Computed values

Formula; System; Method; Remark; Result
SiOCH model surface of methylated a-SiO₂ (2.8 Si-CH₃/nm², 1.4 OH/nm²); "reaction Ru(tmm)(CO)3 → Ru(tmm)(CO)2* + CO (Ru(tmm)(CO)3 = tricarbonyl(trimethylenemethane)ruthenium) at a full inhibitor layer of methanesulfonic acid (bound by MeSO3H + OH* → CH3SO3* + H2O; 0.7 per nm²), 1.45 nm² supercell"; ωB97M-V//r²SCAN+rVV10; "not checked against measurements; one patch of a glass that a learned potential made; the slab may have a lower form"; "transition-state energy (relative to the separated reactants) 1.05 eV; activation barrier (from the adsorbed state) 1.58 eV; shift of the transition-state energy by the inhibitor (inhibited less uninhibited surface, each at its best site) -0.06 eV; reaction energy (from the separated reactants to the adsorbed products) 0.73 eV; reaction energy (from the separated reactants to the separated products) 0.97 eV"
bare Ru(0001); "reaction Ru(EtCp)2 → C14H17Ru* + H* (by C-H scission; Ru(EtCp)2 = bis(ethylcyclopentadienyl)ruthenium) at a full inhibitor layer of HCOOH (bound by HCOOH → CHO2* + ½ H2; 7.6 per nm²), 1.57 nm² cell"; r²SCAN+rVV10; "not checked against measurements; from a constrained structure, not a true saddle"; "transition-state energy (relative to the separated reactants) 2.49 eV; activation barrier (from the adsorbed state) 3.40 eV; shift of the transition-state energy by the inhibitor (inhibited less uninhibited surface, each at its best site) 4.78 eV"
amorphous Si₃N₄ surface with 4.3 NH₂ nm⁻² and 4.3 NH nm⁻²; "reaction [C5H7O2]* + Mo(CO)6 → [C5H7O2]Mo(CO)5* + CO at a full inhibitor layer of acetylacetone (enol) (bound by Hacac + NH2* → C5H7O2* + NH3; 3.4 per nm²), 1.16 nm² supercell"; ωB97M-V//r²SCAN+rVV10; "not checked against measurements; its edge-sharing tetrahedra may be unusually reactive; one patch of a glass that a learned potential made; the slab has a lower form"; "transition-state energy (relative to the separated reactants) 0.66 eV; activation barrier (from the adsorbed state) 1.20 eV; reaction energy (from the separated reactants to the adsorbed products) 0.29 eV; reaction energy (from the separated reactants to the separated products) 0.29 eV"
a-Al₂O₃ (7.2 OH/nm²); "reaction WF6 → WF5* + F* at a full inhibitor layer of acetic acid (bound by AcOH + OH* → C2H3O2* + H2O; 5.4 per nm²), 1.11 nm² supercell"; rev-vdW-DF2//r²SCAN+rVV10; "not checked against measurements; from a constrained structure, not a true saddle; one patch of a glass that a learned potential made; the reference layer relaxed to a lower form; the slab has a lower form"; "transition-state energy (relative to the separated reactants) 1.49 eV; activation barrier (from the adsorbed state) 1.77 eV; shift of the transition-state energy by the inhibitor (inhibited less uninhibited surface, each at its best site) 2.58 eV"
a-HfO₂ (6.7 OH/nm²); "reaction MoO2Cl2 → MoO2Cl* + Cl* at a full inhibitor layer of butylphosphonic acid (bound by BuPO3H2 + OH* → PC4H10O3* + H2O; 3.3 per nm²), less one molecule per cell,, 1.19 nm² supercell"; r²SCAN+rVV10; "not checked against measurements; one patch of a glass that a learned potential made"; "transition-state energy (relative to the separated reactants) -0.77 eV; activation barrier (from the adsorbed state) 0.33 eV; shift of the transition-state energy by the inhibitor (inhibited less uninhibited surface, each at its best site) 0.97 eV; reaction energy (from the separated reactants to the adsorbed products) -1.14 eV"
clean tungsten (110) surface; "reaction [C3H7O]* + Mo(CO)6 → [C3H7O]Mo(CO)5* + CO at a full inhibitor layer of isopropanol (bound by iPrOH → C3H7O* + ½ H2; 4.0 per nm²), 1.48 nm² supercell"; rev-vdW-DF2//r²SCAN+rVV10; "not checked against measurements; from a constrained structure, not a true saddle; the top may be a constrained point on the way into the layer"; transition-state energy (relative to the separated reactants) 1.70 eV